Task: estimate the PBE result for a two-dimensional crystal of ordered TiTe1.5S0.5 (remark: doubtful).
Answer: work function 4.98 eV

Q: What does LDA give for a two-dimensional crystal of Hf2V2S3Se5?
A: The work function is 5.71 eV.

Q: What does PBEsol give for a two-dimensional crystal of Hf2ZrSnSe8 (+0.5% biaxial strain in its plane)?
A: The work function is 5.72 eV.

Q: What does PBEsol give for a two-dimensional crystal of LaBr2 (+2% biaxial strain in its plane)?
A: The work function is 3.99 eV.

Task: estimate the r2SCAN result for a two-dimensional crystal of HfBiCl (+2% biaxial strain in its plane) (remark: doubtful).
Answer: work function 3.82 eV

Q: What does rVV10 give for a two-dimensional crystal of GeSc2Se2Te2 (remark: doubtful)?
A: The work function is 5.89 eV.

Q: What does r2SCAN give for a sheet of VWMoS6?
A: The work function is 5.90 eV.

Task: estimate the PBE result for a two-dimensional crystal of TiSSe (remark: doubtful).
Answer: work function 5.45 eV

Q: What does PBEsol give for a two-dimensional crystal of SnMoSe4 (on the lattice of SnMoS4)?
A: The work function is 5.14 eV.

Task: estimate the LDA result for a two-dimensional crystal of Ta4MoS10 (+0.8% biaxial strain in its plane).
Answer: work function 6.20 eV

Task: estimate the PBEsol result for a sheet of CoFePBr (on the lattice of MnFePBr) (remark: doubtful).
Answer: work function 5.47 eV

Q: What does LDA give for a two-dimensional crystal of NbS2?
A: The work function is 6.33 eV.

Q: What does WC give for a two-dimensional crystal of TiMo2S4Se2 (remark: doubtful)?
A: The work function is 5.75 eV.

Task: estimate the PBEsol result for a two-dimensional crystal of ScNbSe2Te2.
Answer: work function 5.17 eV

Q: What does r²SCAN+SOC give for a two-dimensional crystal of TaSeS (remark: doubtful)?
A: The work function is 5.60 eV.

Q: What does PBE give for a two-dimensional crystal of NaGaSSe (remark: doubtful)?
A: The work function is 7.37 eV.